Calculated properties

Task: estimate the LDA result for CuI4In (space group P-3m1) (remark: doubtful).
Answer: average DOS within approximately ±0.4 eV of the Fermi level 0.749 states/eV per atom

Q: What does r²SCAN+rVV10 give for O7OsSr3Zr (space group I4mm)?
A: The average DOS within approximately ±0.4 eV of the Fermi level is 0.172 states/eV per atom and the spin polarization near E_F is -45.07 %.

Task: estimate the PBEsol result for O4RuV (space group P21/c) (fixed RuNbO4 cell).
Answer: average DOS within approximately ±0.4 eV of the Fermi level 0.866 states/eV per atom, spin polarization near E_F 13.09 % and maximum local spin moment 0.800 μ_B

Q: What does revPBE give for manganese disulfide (space group Pa-3)?
A: The average DOS within approximately ±0.4 eV of the Fermi level is 0.512 states/eV per atom, the spin polarization near E_F is -94.77 % and the maximum local spin moment is 1.077 μ_B.
Experiment gives MnS2 (pyrite, Pa-3) an ordered moment of 5 μB (for Mn).